Computed values

crystal; space group; functional; calculated band gap [eV]
trigonal InAl2F9; No. 150; HSE06; 7.9
triclinic TiGeF6; No. 1; HSE06; 4.9
Zn6As3Br2Cl; Pbam; r²SCAN+rVV10; 2.0
monoclinic CsRbWMo2Tc3Sb3Se3; No. 11; HSE06; 0.5
NiHf(BO3)2; Pnn2; r²SCAN+U; 4.2
Ta3Mo18Tc4S47; P3; r²SCAN+rVV10; 0.6
monoclinic HgCdP4; No. 7; HSE06; 2.0
orthorhombic NaBa4AgAs2Te2; No. 59; r²SCAN+rVV10; 1.0
tetragonal BeAl2SnAs4; No. 82; HSE06; 1.6
Gd2FeN3; Immm; HSE06; 1.3
tetragonal PZT 50/50 (Pb2ZrTiO6); No. 99; HSE06; 3.5
monoclinic Li4BiInO6; No. 13; an optimally tuned hybrid with spin-orbit coupling; 2.9
tetragonal Li2SrCu2N2; No. 127; HSE06; 0.4
Cu6AuGa3Al4O14; R3; HSE06; 2.9
rhombohedral Na2Cd2S3; No. 166; HSE06+D3; 2.5
cubic WPtZn; No. 216; HSE06; 0.0